HSE06 predicts that a germanium–vacancy defect pair (GeSi–VN) in β-Si3N4 (charge -2, spin 1/2, on the N site with 3 Si at a mean 1.74 Å, about Cs symmetry, nucleus: N with 3 Si at 1.71 to 1.78 Å, 3.78 Å from the atom with the most spin, mean of 2 alike) has an isotropic hyperfine parameter A_iso of ¹⁴N of 13.9 MHz, a ¹⁴N dipolar HFCC A_dip (A∥ = A_iso + 2A_dip) of 1.47 MHz, an e²Qq/h (¹⁴N) of -2.22 MHz, a η of 0.18, an integrated spin magnetization in the atom's Voronoi volume of 0.036 electrons and a net s-electron spin within the atom's projector augmented-wave sphere of 0.005 electrons.